| Crystal | System | Functional | Remark | Energy relative to the start at s = 0.33 Å [meV per 4-atom cell] | Energy relative to the start at s = 0.74 Å [meV per 4-atom cell] | Energy relative to the start at s = 1.14 Å [meV per 4-atom cell] | Energy relative to the start at s = 1.47 Å [meV per 4-atom cell] | Energy relative to the start at s = 1.91 Å [meV per 4-atom cell] | Energy relative to the start at s = 2.25 Å [meV per 4-atom cell] |
|---|---|---|---|---|---|---|---|---|---|
| SnS-type Janus monolayer SnSiS2 having Si–S atoms on the top face and Sn–S atoms on the bottom face | concerted switching of the whole cell at fixed lattice vectors, s the path length through all atomic coordinates | r2SCAN+rVV10 | not checked against measurements; the gap closes away from the polar form, so it's sensitive to the k-mesh | 196.6 | 335.4 | 256.1 | 258.5 | 271.9 | 497.1 |